HISS predicts that an interstitial hydrogen atom neighboring a titanium substitutional on aluminum in wurtzite AlN (total magnetization (μB): 0 for q = +2, 1 for q = +1, metastable minimum for q = +2) (remark: one charge is never the lowest (negative U); the pair isn't bound at some charges; this method missed its lab check) has a transition level above valence band (+2/+1) of 2.63 eV and a transition level below conduction band (+2/+1) of 3.99 eV.